Computed values

clean Si(001) 2×1, reaction Si2H6(g) → Si2H5* + H* (dissociative adsorption; Si2H5 goes to the C atom and H to the Si atom) at the two atoms of one dimer (bare Si and bare C), slab model with a 2.36 nm² lateral cell by r2SCAN+rVV10 => Si-C distance at the transition state (a bond that the reaction forms) 2.69 Å, H-Si distance at the transition state (a bond that the reaction forms) 1.68 Å, Si-H distance at the transition state (a bond that the reaction breaks) 1.62 Å, lower bound on the transition state's imaginary frequency 129 cm-1